DFT results

Compound, Case, Method, Remark, Surface diffuseness 1 − p (0 = fully specular), dρ/d(1/t) per surface in the thick-film limit [μΩ cm nm], "σd (diffuse scattering, per defect) [Å²]", "Defect-induced increase in the resistivity-thickness product, scaled to a defect density of 1 nm⁻² [μΩ cm nm]"
single Ru atom adsorbed on the fcc Ir(111) surface in each periodic cell, 102 Å² surface supercell, LAK + Boltzmann transport, the same calculation in r2SCAN missed its lab check, 0.750, 4.44, 27.9, 1.65
fcc Rh(100) with one adsorbed Rh atom per cell, 116 Å² surface supercell, r²SCAN + Boltzmann transport, this method missed its lab check, 0.574, 3.82, 19.1, 1.27